Formula & Space group & Case & Method & Remark & Lowest resonant phonon-scattering frequency (sharp or broad, from the scattering phase shifts) [THz] \\
\hline
bixbyite diindium trioxide & Ia3̄, no. 206 & selenium-for-oxygen substitution (Se_{O}), charge state q = 0 & PBEsol (partly with r2SCAN force constants) + T-matrix & not checked against measurements & 2.0 \\
germanium & - & substitutional sodium (Na_{Ge}), q = -3, Na displaced from the lattice site on relaxation, similar to a vacancy–interstitial complex & r2SCAN + T-matrix & not checked against measurements; rough, as an atom is too loosely held to be harmonic & 1.7 \\
zinc blende boron monophosphide & - & chromium at an interstitial site (Crᵢ), charge state q = 0 & HSE06 (partly with r2SCAN force constants) + T-matrix & not checked against measurements; from a small supercell, whose images affect the defect strongly & 7.5 \\
zinc blende carborundum & - & germanium-for-carbon substitution (Ge_{C}), q = +2, spin state 2S = 2 & HSE06 (partly with r2SCAN force constants) + T-matrix & not checked against measurements; the defect's scattering is probably a little low; a charged defect's resonance can depend on the cell's size; leaves out scattering by the defect's spin or reorientation; rough, as its electronic state depends on the k-points & 4.5 \\